Computed values

crystal; space group; case; theory; result
LiCrP2O7; P21; N substituting for O (site 1 of 7), 1 in 28; r2SCAN+rVV10; "total spin moment per cell 11 μB; largest on-site spin moment 2.557 μB"
Ba2AuZn3; Fmmm; Cu substituting for Au, 1 in 4; vdW-DF2; density of states within about 0.4 eV of the Fermi energy 0.745 states/eV per atom